DFT results

Calculations on the reaction Si-O + NH3 → Si-NH2 + H-O of one molecule with one Si-O bond in amorphous Hf2Si2O5N2 (at one 1.61 Å bond picked for a low product, with the attacked Si bonded to 3 O and 1 N, and the leaving O to 1 Si and 1 Hf at an angle of 97° to the bond) with transition-state theory on r²SCAN+rVV10 (remark: not checked against measurements; a learned potential made the glass; other bonds change too; the search is unsure in glasses with a metal; the highest of 2 saddles; no tunnelling or back reaction) yield a log10 per-bond rate (s⁻¹, equilibrated with 1 bar of gas, 400 °C) of -3.6 and a log10 per-bond rate (s⁻¹, equilibrated with 1 bar of gas, 900 °C) of 0.1.

With rev-vdW-DF2, we obtain for free-standing 2H-WSe2 monolayer with an Re interstitial inside the layer (remark: the same atoms are lower as another defect; its charges may be different centres; such values missed their lab check) a charge-state transition level (0/-) referenced to the VBM of 0.92 eV, a charge-state transition level (0/-) under the CBM of 0.68 eV and an ε(0/-1) − E_vac of -4.39 eV.

With r²SCAN+rVV10, we obtain for the ligand transfer O* + TaF5 → O-TaF4* + F*, which hands F to a top In atom (originally bonded to 5 O) on clean In2O3(111) slab with the bixbyite structure (1.78 nm² cell) (remark: the ligand ends on another atom) a d(F-In) in the product for the intended bond of 3.60 angstrom and a d(Ta–O) of the new bond in the product of 2.03 angstrom.

With HSE06 (relaxed in HSE06), we obtain for amorphous indium zinc oxide (1:3 In:Zn) with one O replaced by Cl (at an O site originally bonded to Zn at 1.95 Å, Zn at 1.98 Å, Zn at 2.01 Å, In at 2.22 Å) (remark: a learned potential made the glass; not checked against measurements; one site in one model) a Fermi level, counted upwards from the conduction band minimum, at which the ion takes two electrons and parts into a neutral O vacancy and a distant ion (charge +1) of 0.97 eV.

With PBEsol on HSE06 geometries, we obtain for the Os_Ga defect in zinc-blende GaP (F-43m) (charge 0, spin 1/2, about C3v symmetry, nucleus: P with 1 Os at 2.30 Å and 3 Ga at 2.37 Å, 2.3 Å from the atom with the most spin) a net unpaired spin inside the atomic Voronoi polyhedron of 0.108 electrons.

With optB88-vdW//rev-vdW-DF2, we obtain for AlH(CH3)2* ⟶ AlH(CH3)* + CH3* on Al/Rh-terminated RhAl(110) with an F areal density of 11.9 atoms per nm² (1.01 nm² cell) (remark: the same calculation in rev-vdW-DF2 missed its lab check on clean surfaces' barriers; the layer has a lower arrangement that the search missed; the surface itself rearranges; may include a further rebuilding of the surface; it binds differently on the clean surface; the clean surface's value is doubtful) a change in apparent activation energy relative to the clean surface, both measured from the gas phase of -0.71 eV.

Calculations on the reaction NH3(g) + C2H5* → NH2* + C2H6(g) (exchange with a surface group; the molecule's H atom bonds to the surface group's C atom, and the rest of the molecule stays on the surface) at a surface Ga atom on otherwise clean GaN(11-20) (a neighbouring N bears H, 1.14 nm² cell) with r²SCAN+rVV10 (remark: not checked against measurements) yield an adsorption energy before reaction, E(adsorbed) − E(separated) of -1.92 eV, a reaction energy from separated reactants to separated products of 0.23 eV, an energy of the separated products relative to the separated reactants, at the best site found of -0.60 eV, an energy of the adsorbed products relative to the separated reactants, before desorption of -0.21 eV and a desorption energy of the gas-phase product of 0.44 eV.

With optB88-vdW//rev-vdW-DF2, we obtain for the H2* + I* → HI* + H* step on the Si/Ti-terminated (0001) facet of Ti5Si3 (remark: the same calculation in rev-vdW-DF2 missed its lab check; the program warned about an electronic state; the barrier may be too low, as DFT didn't follow the whole path) an activation barrier with respect to the separately adsorbed reactants of 2.71 eV.

With r²SCAN+rVV10, we obtain for W on Mg's site in Mg3CdTe4 (P-43m) (an ordered alloy) a Bader charge of the W atom in charge state +2 of 0.99 e, a Bader charge of the W atom in charge state +1 of 0.88 e and a Bader charge of the W atom in charge state -1 of 0.43 e.

Calculations on initially bare hexagonal La2O3(0001), after adsorbing 0.8 HBr per nm² (1.20 nm² cell) with r²SCAN+rVV10 yield a number of severed backbonds in the slab cell of 0.

With r²SCAN+rVV10 on rescaled PBEsol geometries, we obtain for brittle cleavage along a (100) sheet of Sb solutes occupying Fe lattice sites in Fe (Im-3m) (3.22 Sb per nm² or 1 per 4 primitive cells of the plane, neutral cell, cut between atomic planes 1.39 Å apart) (remark: not checked against measurements) a relaxed work of separation W_sep (both surfaces combined) of 4.33 J/m2.

Calculations on interstitial W in MgZnSe2 (P-4m2) (an ordered alloy) with r²SCAN+rVV10 with HSE06 band edges (remark: a lower state may be missing; a further charge may be stable) yield a q_max (stable charge states) of 3 e and a lowest charge state that is stable of -1 e.

With HSE06, we obtain for the Al_B–C_B pair in h-BN (at the measured lattice, charge 0, spin 1/2, about C1 symmetry, nucleus: B with 3 N at 1.45 Å, 2.48 Å from the atom with the most spin) (remark: in a test radical the isotropic part was over 25% off the all-electron value) a smallest-magnitude principal value of the ¹¹B hyperfine tensor of -0.76 MHz, a principal ¹¹B hyperfine coupling constant with the second-largest absolute value of 1.25 MHz, a principal ¹¹B hyperfine coupling constant with the largest absolute value of 4.89 MHz and a part of the ¹¹B hyperfine constant a_iso due to core-electron spin polarization of -2.89 MHz.

With HSE06 ΔSCF on r²SCAN geometries, we obtain for the metal atom (of those within 4 Å) whose 1s level changes most at interstitial H (charge +1) in amorphous multicomponent oxide with In, Ga and Zn cations in a mole ratio of 2:1:1 (remark: not checked against measurements; a learned potential made the glass; without the cell's charged background, about 0.2 eV higher per unit of positive charge; some sites include a lasting rearrangement of the glass) a mean In 3d binding energy of the 11 sites bound to 5 O minus that of all In atoms in the defect-free film of 0.25 eV.

With r²SCAN ΔSCF, we obtain for an O atom (neighbours Ga at 1.86 Å (which has 4 O), Ga at 1.87 Å (4 O), In at 2.10 Å (4 O); 2.46 Å from the defect) at interstitial H (charge -1; as H on metal; nearest metals Ga at 1.8 Å, In at 1.9 Å, Ga at 2.8 Å, Ga at 3.0 Å and Zn at 3.2 Å) in amorphous In-Ga-Zn oxide (In:Ga:Zn = 1:4:1) (remark: not checked against measurements; a learned potential made the glass; usually not the lowest form at this charge; without the cell's charged background, about 0.2 eV higher per unit of positive charge) an O 1s BE shift vs. mean O BE of the defect-free film of -0.47 eV.

With RPBE on rescaled r²SCAN geometries, we obtain for an extra C atom in amorphous Ru37Ta37N26 (mean over cells, without zero-point energy) (remark: not checked against measurements; a cell of the glass isn't fully settled; a learned potential made the glass) a solution energy per atom at the lowest-energy site, referenced to diamond of -0.36 eV.

With rev-vdW-DF2, we obtain for the band of the C-C stretch of CH3 bonded to C (mixed with the rock of CH3 bonded to C; O-C stretch of CH bonded to two C and O; the lower in wavenumber of 2 such; one mode per cell) at the reacting site after the step AlMe2(OiPr) → AlMe(OiPr)* + Me* on pristine Mo(110) (1.1 nm² cell) (remark: the product may have lower forms) an average length of the stretching bonds of 1.515 angstrom.

Calculations on the step SiF* + H* → HF* + Si* on the (111) facet of Pt with optB88-vdW//rev-vdW-DF2 (remark: not checked against measurements) yield a ΔEr (each adsorbed species calculated separately) of 1.92 eV.

Calculations on the reaction O-BMe2* + O3 → O-BMe(OOOMe)* (oxidant's insertion; following O-H* + BMe3 → O-BMe2* + CH4; the grafted B is bonded to one O of the surface) on low-cristobalite SiO2(101) with 4.9 single silanol groups per square nanometre (1.63 nm² cell) with r²SCAN+rVV10 yield a zero-point vibrational contribution to ΔE_ads in the pre-reaction state of 0.02 eV.

With TASK on r²SCAN geometries, we obtain for the F-43m phase of GaP with Si-for-P substitution at 6.25% of the P positions (doping level 1.5×10²¹ cm⁻³) (periodic array of neutral dopants, at the undoped r2SCAN lattice, no spin-orbit coupling) (remark: not checked against measurements) a calculated undoped host band gap of 2.369 eV.

With r²SCAN on r²SCAN+rVV10 geometries, we obtain for a C atom (bonded to 2 H, N and C) of intact adsorbed HNEtMe on bare Ru(0001) surface (coverage 0.99 per nm²) a ground-state QTAIM charge of C of 0.32 e, a QTAIM charge of C in the presence of the core hole, including the hole's charge of -0.77 e and a Bader electrons gained by the adsorbate upon core-hole creation (overestimates the charge transfer) of 0.42.

With HSE06 ΔSCF on r²SCAN geometries, we obtain for a Zn atom (neighbours O at 1.97, 1.99 and 2.03 Å; H at 1.54 Å; nearest metal Zn at 2.97 Å; 1.54 Å from the defect) at an O vacancy with one H 2.6 Å away (charge -1; as H on metal; the missing O was bonded to 2 In and 2 Zn; the metals nearest to the vacant site are In at 1.6 Å, In at 1.9 Å, Zn at 2.6 Å, Zn at 2.7 Å and Zn at 2.9 Å) in amorphous multicomponent oxide with In, Ga and Zn cations in a mole ratio of 5:1:6 (remark: not checked against measurements; a learned potential made the glass; it may ionize in a larger cell; metals trap two of the electrons, and in HSE06 such forms are almost never as stable as charge +1; without the cell's charged background, about 0.2 eV higher per unit of positive charge) a Zn 2p BE shift vs. mean Zn BE of the defect-free film of 0.09 eV.

With transition-state theory with Eckart tunneling on PBE0-D3(BJ)//ωB97X-D3(BJ), we obtain for the ligand-exchange pathway from Ta(CH3)3Cl2 + GeH4 to TaH(CH3)2Cl2 + GeH3CH3 in the gas phase (remark: not checked against measurements) a log10 k at 100 °C (high-pressure limit, k in cm³ molecule⁻¹ s⁻¹) of -34.3, a log10 k at 200 °C (high-pressure limit, k in cm³ molecule⁻¹ s⁻¹) of -30.1, a log10 k at 300 °C (high-pressure limit, k in cm³ molecule⁻¹ s⁻¹) of -27.3 and a log10 k at 400 °C (high-pressure limit, k in cm³ molecule⁻¹ s⁻¹) of -25.3.

With r²SCAN+rVV10, we obtain for polar orthorhombic ZrO2 (space group 29) with cation-site Be at 3.12% and compensating O vacancies on 1.56% of the O sublattice ((111) film at -2% biaxial strain, one quasi-random Zr31BeO63 cell, uniform polarization reversal through the tetragonal structure) (remark: this method missed its lab check; real films switch at far lower fields) a theoretical intrinsic coercivity from the steepest slope of the polarization-reversal path, forward of 13.1 MV/cm and an ideal coercive field from the steepest point of the switching energy profile, backward of 10.7 MV/cm.